r²SCAN run on La2Au(001) surface (Pnma, #62) (remark: on (001), with the saddle 0.06 eV below the gas) finished: dissociative adsorption barrier of gas-phase NH3 (r2SCAN) = 0.00 eV